Simulation summary

PET-OMAD-S (machine-learned potential) run on MgIn2Y3Zn3 [Amm2, orthorhombic] finished: average volume per atom = 21.5 A^3/atom
HSEsol run on SrSbO2Cl [P21/m, monoclinic], (010) facet, 4.2 Å film (remark: doubtful: it includes the strain energy of another functional's geometry) finished: γ_surf = 0.39 J/m²
r2SCAN run on LaY4Au5, (110) thin film, about 10 Å thick, with Ag for the outermost Au finished: calculated band gap Eg = 0.00 eV
PBEsol run on Zn4Se5O3 [P-43m, cubic] finished: density of states within about 0.4 eV of the Fermi energy = 0.953 states/eV per atom
PBEsol run on NbFe4Pt5 [P4/mmm, tetragonal] finished: density of states within about 0.2 eV of the Fermi energy = 0.683 states/eV per atom, spin polarisation in the vicinity of the Fermi level = -19.06 %, Hill shear modulus = 108.7 GPa, E_VRH = 282.0 GPa, elastic constant C11 = 421.5 GPa, elastic constant C12 = 86.05 GPa
r2SCAN run on Ta2W5 [R-3m, rhombohedral], (0001) facet, 12.9 Å film finished: γ_surf = 3.68 J/m²
r2SCAN run on AgSbS2 [P2/c, monoclinic], (001) facet, 16.2 Å film finished: electron affinity χ = 4.11 eV
optB86b-vdW run on Y4SeS2 [R-3m, rhombohedral] finished: density of states within about 0.4 eV of the Fermi energy = 0.596 states/eV per atom
r2SCAN+rVV10 run on Mg2Cd3Se2Te3 [Imm2], (100) surface, 6.7 Å film (remark: doubtful: the cells may differ in a second way, such as a distortion that only some of them made, so their differences needn't come from the stated change) finished: electron affinity χ = 3.74 eV
r2SCAN run on Cd2Hg4Zn6Te9Se3 [Fmm2] finished: E_f = -0.47 eV/atom
HSE12 run on TaNi3, (0001) thin film, about 13 Å thick finished: WF = 5.04 eV
r2SCAN+rVV10 run on Mg2AgInSe4 [Cm, monoclinic], (010) facet, 6.4 Å film finished: electron affinity χ = 4.17 eV
r2SCAN run on Mg2HgZnS4 [P3m1, trigonal], (11-20) facet, 8.0 Å film finished: electron affinity χ = 3.84 eV
r2SCAN run on HgGa4P4Se [R3m, rhombohedral] finished: calculated band gap Eg = 1.20 eV
HSE06 run on Rb2Al2SeS3 [P1, triclinic] finished: strong optical absorption onset E_onset at 10 μm⁻¹ = 5.265 eV, optical reflectivity at a wavelength of 589 nm = 9.939 %, RI at 589 nm = 1.921, imaginary part of the refractive index at 589 nm = 0.000, RI at 193 nm = 2.679, imaginary part of the refractive index at 193 nm = 0.852
HSE06 run on NbVSb4 [Cm, monoclinic], (010) facet, 3.6 Å film finished: calculated band gap Eg = 0.00 eV